Calculated properties

At the AM05 level, Ga2AsN3 (space group R3) shows a D(E) averaged from about 0.4 eV below to about 0.4 eV above EF of 0.149 states/eV per atom.
According to r2SCAN, the scandium barium copper oxide ScBa2Cu3O7 (space group Pmmm) (remark: doubtful) has a D(E) averaged from about 0.4 eV below to about 0.4 eV above EF of 0.220 states/eV per atom.